DFT results

LDA gives Ni$_{2}$Cu$_{3}$ (C2/m) (ε$_{biax}$ = -4.5% in the (001) plane, all other strains zero) a strain energy of 79.28 meV per atom and an average in-plane stress (tensile positive) of -30.15 GPa.
PBE gives tetragonal ZrOS (P4/nmm) (-1% isotropic strain within the (001) plane) a strain energy of 2.948 meV per atom and an average in-plane stress (tensile positive) of -3.264 GPa.
PBEsol predicts that Hg$_{5}$S$_{2}$Se$_{2}$Te (Imm2) (under +4.5% shear between [010] and [100]) has a strain energy of 1.370 meV per atom and a τ of 0.349 GPa.
SevenNet-l3i5 (machine-learned potential) predicts that ZnSnO$_{3}$ (R32) (-2.4% isotropic strain within the (0001) plane) has a strain energy of 12.93 meV per atom and an average in-plane stress (tensile positive) of -7.447 GPa.